Simulation summary

Task: estimate the LAK result for the (10-10) rhombohedral NaN3 surface (t_film = 8.4 Å).
Answer: computed direct band gap 2.426 eV

Task: estimate the HSE06 result for the Nb_{Ga}^{×} defect in NbGaO4 (space group I41md) (36-site supercell).
Answer: computed maximum gap around the Fermi energy 2.303 eV and computed ε(lowest unoccupied) − ε(highest occupied) 1.169 eV

Task: estimate the r2SCAN+D3(BJ)-ATM result for the In_{Ga} defect (site 2 of 3) in AlGa6Sb7 (space group Imm2) (1 in every 12 substituted).
Answer: substitution energy E_sub 0.1 eV

Q: What does HSE06 give for the Y_{Zr} defect (site 3 of 3) in RuZr5 (space group P4/mmm) (1 in every 20 substituted)?
A: The density of electronic states g(E) within roughly 0.4 eV on either side of the Fermi level is 0.836 states/eV per atom.

Task: estimate the HSE06 result for CuCo5Ni5 (space group Cm).
Answer: density of electronic states g(E) within roughly 0.4 eV on either side of the Fermi level 0.294 states/eV per atom, spin polarization near E_F -30.61 % and highest spin magnetic moment among all atomic sites 2.146 μ_B

Q: What does TASK give for Bi substituting for Sn (4-fold site) in Sn2GeSi3N8 (space group R3m) (1 in 4)?
A: The net magnetic moment of the simulation cell (spin only) is 0.952 μ_B and the highest spin magnetic moment among all atomic sites is 0.304 μ_B.

Task: estimate the vdW-DF3-opt1 result for a (100)-cut slab of Cu4Mg2Ca (approximately 8 Å thick, indexed in the ordered unit cell, with Au on the outermost Cu sites) (remark: doubtful).
Answer: density of electronic states g(E) within roughly 0.2 eV on either side of the Fermi level 0.320 states/eV per atom

Task: estimate the mBEEF result for V2TaTiO6 (space group R3).
Answer: density of electronic states g(E) within roughly 0.4 eV on either side of the Fermi level 0.274 states/eV per atom, spin polarization near E_F -45.20 % and highest spin magnetic moment among all atomic sites 2.493 μ_B

Q: What does LDA give for the Cl_{Se} defect (next to 1 Mo and 2 V) in VMoSe4 (space group Pmma) (dopant: Cl, 12.5%)?
A: The density of electronic states g(E) within roughly 0.4 eV on either side of the Fermi level is 0.397 states/eV per atom, the net magnetic moment of the simulation cell (spin only) is 0.000 μ_B and the highest spin magnetic moment among all atomic sites is 0.000 μ_B.

Task: estimate the HSE06 result for the V_{N}^{×} defect (site 4 of 5) in TiHf3N4 (space group C2/m) (48-atom supercell, referenced to the pure elements) (remark: doubtful: it includes the strain energy of another functional's geometry).
Answer: defect formation enthalpy ΔH_f 3.1 eV

Q: What does optPBE-vdW give for the As_{Sb} defect (3-fold site) in InSb2Se3 (space group P-3m1) (1 in every 12 substituted)?
A: The computed ε(lowest unoccupied) − ε(highest occupied) is 0.000 eV.

Task: estimate the vdW-DF-cx result for Cd4STe3 (space group Pmn21).
Answer: computed maximum gap around the Fermi energy 0.623 eV and computed ε(lowest unoccupied) − ε(highest occupied) 0.623 eV